Simulation summary

formula; case; functional; shortest V–Cl interatomic distance [Å]
gaseous V(iPr)Cl3⁺; triplet, rearranged, cation of: trichloro(isopropyl)vanadium; ωB97X-D3(BJ); 2.123